First-principles data

With r2SCAN+rVV10, we obtain for CuTiZr$_2$ (space group P4/mmm) a formation energy per atom of -0.07 eV atom⁻¹.

With r²SCAN, we obtain for Al$_2$GaB$_2$P$_5$ (space group R3m) a formation energy per atom of -0.35 eV atom⁻¹.

Calculations on PbTl$_2$GeBr$_6$ (space group R3) with GGA-PBEsol yield a formation energy per atom of -0.87 eV atom⁻¹.

Calculations on MoZrSi$_2$ (space group P2$_1$/m) with LDA (remark: doubtful: it includes the strain energy of another functional's geometry) yield a formation energy per atom of -0.60 eV atom⁻¹.

Calculations on Nb$_5$MoN$_6$ (space group P$\bar{6}$2m) with LDA yield a formation energy per atom of -1.42 eV atom⁻¹.

Calculations on CsKPtH2 (space group R3m) with SevenNet-l3i5 (machine-learned potential) yield a formation energy per atom of -0.31 eV atom⁻¹.

Calculations on Cu$_2$TlKBr$_4$ (space group I222) with HSE06 yield a formation energy per atom of -0.98 eV atom⁻¹.

Calculations on SrCuSn (space group P4/nmm) with HSE06 yield a formation energy per atom of -0.44 eV atom⁻¹.

Calculations on ordered Ga$_{0.25}$Al$_{0.75}$P$_{0.5}$Sb$_{0.5}$ (space group R3m) with PBEsol+D3 yield a formation energy per atom of -0.22 eV atom⁻¹.

With PET-OMAD-S (machine-learned potential), we obtain for In5As4Sb (space group Imm2) a formation energy per atom of -0.16 eV atom⁻¹.

Calculations on InY$_2$CaN (space group P4/mmm) with LDA yield a formation energy per atom of -1.17 eV atom⁻¹.

Calculations on PtRhMo$_2$ (space group P4/mmm) with HSE06 (remark: doubtful: it includes the strain energy of another functional's geometry) yield a formation energy per atom of -0.29 eV atom⁻¹.

With RPA@r2SCAN, we obtain for KBaSb (space group F-43m) a formation energy per atom of -0.92 eV atom⁻¹.

Calculations on Al$_3$NiRu$_2$ (space group Cmmm) with LDA (remark: doubtful: it includes the strain energy of another functional's geometry) yield a formation energy per atom of -0.73 eV atom⁻¹.

Calculations on CaRbSbI$_6$ (space group P312) with LDA (remark: doubtful: it relaxed to a cell whose proportions differ from the given one's by over 8%) yield a formation energy per atom of -1.49 eV atom⁻¹.

Calculations on BiNaS$_2$ (space group I4$_1$/amd) with PET-OMat-S (machine-learned potential) yield a formation energy per atom of -0.73 eV atom⁻¹.

With GGA-PBEsol, we obtain for ordered Mg$_{0.75}$Zn$_{0.25}$S$_{0.75}$Te$_{0.25}$ (space group R3m) a formation energy per atom of -1.08 eV atom⁻¹.

With GGA-PBEsol, we obtain for ordered In$_{0.125}$Ga$_{0.375}$Al$_{0.5}$P (space group R3m) a formation energy per atom of -0.45 eV atom⁻¹.

With LDA, we obtain for Hg3In3As2PSe3 (space group Cm) a formation energy per atom of -0.28 eV atom⁻¹.

With r²SCAN, we obtain for PbBiZr$_2$La$_2$ (space group Imma) a formation energy per atom of -0.63 eV atom⁻¹.

Calculations on BaLiAs (space group P$\bar{6}$m2) with r²SCAN (remark: doubtful: it includes the strain energy of another functional's geometry) yield a formation energy per atom of -1.12 eV atom⁻¹.

Calculations on AlCsSeS (space group Ama2) with r²SCAN yield a formation energy per atom of -1.47 eV atom⁻¹.

Calculations on PbHgAg$_2$S$_2$Se$_2$ (space group Fmm2) with MS2 (remark: doubtful: it includes the strain energy of another functional's geometry) yield a formation energy per atom of -0.07 eV atom⁻¹.

Calculations on AlWSeS$_3$ (space group Amm2) with GGA-PBEsol yield a formation energy per atom of -0.53 eV atom⁻¹.

With vdW-DF-cx, we obtain for K2ScInO4 (space group P2/m) a formation energy per atom of -2.33 eV atom⁻¹.

Calculations on Zn$_6$ZrSc$_2$ (space group P6/mmm) with rVV10 (remark: doubtful: it includes the strain energy of another functional's geometry) yield a formation energy per atom of -0.33 eV atom⁻¹.

With RPA@r2SCAN, we obtain for GaAl3N2As2 (space group P3m1) a formation energy per atom of -0.47 eV atom⁻¹.

Calculations on ordered GaP$_{0.25}$Sb$_{0.75}$ (space group R3m) with LDA yield a formation energy per atom of -0.16 eV atom⁻¹.

Calculations on Ta2WN3 (space group R32) with GGA-PBEsol yield a formation energy per atom of -1.02 eV atom⁻¹.

With r²SCAN, we obtain for PdFe$_3$N (space group Pm$\bar{3}$m) a formation energy per atom of -0.15 eV atom⁻¹.

Calculations on Cd$_3$SSe$_2$ (space group P3m1) with MACE-MPA-0 (machine-learned potential) yield a formation energy per atom of -0.64 eV atom⁻¹.

Calculations on AlGaTeSSe (space group P1) with GGA-PBEsol yield a formation energy per atom of -0.60 eV atom⁻¹.